Calculated properties

The reaction 2 As (top layer) → As2(g) + a dimer vacancy (desorption of a group V dimer) at the two atoms of one dimer (bare As and bare As) on clean Ge(001)-2×1 (2.56 nm² cell) was studied in r²SCAN+rVV10, where its difference in zero-point energy between the separated products and the reactant state (products minus reactant) equals -0.06 eV.

Within CCSD(T)//ωB97X-D3(BJ), gas-phase negative ion formation via e⁻ + HO2 → OH⁻ + O (parent molecule: hydroperoxyl radical) (remark: not checked against measurements) is found to have a thermochemical onset at 0 K of 0.93 eV.

Within r²SCAN+rVV10, anatase TiO2 ((101) film at -3% biaxial strain, space group C2/m, the ideal anatase cell's axes) (remark: this method missed its lab check; r2SCAN+rVV10 missed a lab check of how strain shifts anatase's soft mode) is found to have a soft-mode frequency along the a axis of 209 1/cm, an ω_soft (E ∥ b) of 295 1/cm, a polar soft-mode frequency ω_SM along c of 363 1/cm, a ratio of the soft-mode dielectric strength to the ionic permittivity along a of 0.85, a relative weight of the soft mode in the phonon part of the permittivity (E ∥ b) of 0.58 and a relative contribution of the soft mode to the lattice dielectric constant along c of 0.90.

Within LC-ωPBE-D3(BJ)/SMD//B3LYP-D4, H3PO4-mediated Si–N bond hydrolysis in Si(NH2)3–NHBH2 (SiBN cluster model) in water (3 further explicit waters, etchant at 1 mol/L) (remark: this method missed its lab check) is found to have a complexation free energy at 25 °C (reactant complex minus separated reactants) of -16.8 kJ mol⁻¹ and a Gibbs free energy of the product complex relative to the separated reactants at 25 °C of -102.9 kJ mol⁻¹.

Within HSE06 on r²SCAN geometries, an O atom (bonded to 3 In and 1 Ga; 3.22 Å from the defect) at an O vacancy (charge 0; the missing O was bonded to 3 In and 1 Zn; nearest metals In at 1.7 Å, In at 2.1 Å, Zn at 2.3 Å, In at 2.4 Å and Zn at 3.3 Å) in amorphous In-Ga-Zn oxide (In:Ga:Zn = 4:1:1) (remark: such values missed their lab check; a learned potential made the glass; it may ionize in a larger cell) is found to have a NQCC C_Q for ¹⁷O of 1.92 MHz.

An O atom (bonded to 1 In, 1 Ga and 1 Zn at 1.83 to 2.11 Å) in amorphous 1:1:2 indium-gallium-zinc oxide (defect-free, quenched sample 2) was studied in HSE06 on r²SCAN geometries (remark: such values missed their lab check; a learned potential made the glass), where its NQCC C_Q for ¹⁷O equals 6.05 MHz.

one Ru atom on free-standing monolayer h-BN with a single B vacancy, at 6% biaxial tension was studied in r²SCAN+rVV10 (remark: not checked against measurements; leaving the opening costs more), where its cross-layer diffusion barrier starting at the landing site equals 0.63 eV.

A free-standing 1.12 nm thick (101) film of CuAl2 (space group I4/mcm) (18 atomic layers, both faces Al-terminated and cut 0.34 Å above the next Cu layer, 300 K, current along [010]) was studied in PBEsol on rescaled r²SCAN geometries (remark: not checked against measurements; partly reconstructed from the ideal cut), where its ballistic electrical conductance per unit width with a rigid -0.2 eV shift of the Fermi level equals 9.38 G₀/nm, its ballistic electrical conductance per unit width with a rigid -0.1 eV shift of the Fermi level equals 8.89 G₀/nm, its ballistic electrical conductance per unit width with a rigid +0.1 eV shift of the Fermi level equals 9.54 G₀/nm and its ballistic electrical conductance per unit width with a rigid +0.2 eV shift of the Fermi level equals 9.32 G₀/nm.

Within r²SCAN, interstitial iridium in 4H-SiC (net spin 1 μB at charge +2 and 0 μB at charge +1, in a metastable form at charge +2) (remark: one charge is never the lowest (negative U)) is found to have a mass-weighted structural difference ΔQ = (Σ m_i ΔR_i²)^½ between charge states +2 and +1 of 1.59 amu^½ Å and a maximum ionic displacement between the +2 and +1 charge states of 0.10 Å.

Within harmonic transition-state theory on rev-vdW-DF2, the reaction Al(Cp)* → Al* + (Cp)* on Al/Ni-terminated NiAl(110) (remark: this method missed its lab check on barriers) is found to have a decadic logarithm of the forward rate coefficient in s⁻¹ at 200 °C of -4.5, a decadic logarithm of the forward rate coefficient in s⁻¹ at 300 °C of -1.5, a decadic logarithm of the forward rate coefficient in s⁻¹ at 400 °C of 0.6, a 300 °C reverse rate constant per site at unit coverages, log10(k/s⁻¹) of 9.2 and a log10 of the reactive sticking coefficient at 300 °C of 0.0.

Within rev-vdW-DF2//r²SCAN+rVV10, the etch reaction CaO(s) + 2 Hacac(g) → Ca(acac)2(g) + H2O(g) of bulk crystalline CaO (space group Fm-3m) (remark: only r2SCAN+rVV10 has a lab check's verdict) is found to have an energy of the overall reaction per atom removed of 0.23 eV.

The recoil ejection of NH from the surface of restructured amorphous Si3N4 with fluorine and NH (kick along the outward normal to the group NH as a whole, which has 2 N-Si bonds to the surface and whose N lies 0.68 Å below the highest atom, 1.16 nm² cell at 0 K) was studied in r²SCAN (remark: a learned potential made the glass), where its mean length of its N-Si bonds to the surface (before the kick) equals 1.71 Å, its N-H bond length within the group (before the kick) equals 1.01 Å, its group Bader charge q_Bader before recoil equals -1.50 e, its Bader charge on the kicked N atom before the kick equals -1.98 e and its mean Bader charge on the bonded Si neighbors before the kick equals 3.05 e.

Within r²SCAN, polar orthorhombic (Pca21) HfO2 ((111) film at +1% biaxial strain, uniform polarization reversal through the tetragonal structure) (remark: the same calculation in r2SCAN+rVV10 missed its lab check; real films switch at far lower fields) is found to have a forward-switching intrinsic E_c, from the steepest gradient of the energy–polarization path of 18.6 MV/cm and an intrinsic coercive field for backward switching, from the steepest slope of the energy path of 18.7 MV/cm.

Cu at the Ru(0001)/TiN(111) coincidence interface with N-terminated TiN (one solute atom per 1.01 nm², matched at 16:13 surface cells, rotated by 13.9°, TiN strained by 0.3% and 0.3%) was studied in PBEsol (remark: the same calculation in r2SCAN missed its lab check; an idealized interface, with no sites tried inside the TiN), where its effect of solute on work of separation, per solute atom, Rice-Wang (positive = cohesion-enhancing, negative = embrittling), Ru-side fracture surface carrying the solute equals -0.12 eV.

The intrinsic stacking fault on (111) in Cu (space group Fm-3m) (under 2% tensile biaxial strain in the plane) was studied in LDA on r²SCAN geometries (remark: not checked against measurements), where its planar fault energy equals 59.1 mJ/m².

Within HSE06 ΔSCF on r²SCAN geometries, an O atom (neighbours Ga at 2.01 Å (which has 5 O), In at 2.06 Å (5 O), Zn at 2.10 Å (4 O), In at 2.19 Å (6 O); 3.85 Å from the defect) at interstitial H (charge -1; as H on metal; nearest metals In at 1.8 Å, Ga at 2.1 Å, Ga at 2.6 Å, Ga at 2.8 Å and Ga at 2.8 Å) in amorphous InGaZnO4 quenched at 3 K/ps (remark: not checked against measurements; a learned potential made the glass; usually not the lowest form at this charge; includes a lasting rearrangement of the glass; without the cell's charged background, about 0.2 eV higher per unit of positive charge) is found to have an oxygen 1s core-level binding energy minus its mean value in the film without defects of -0.06 eV.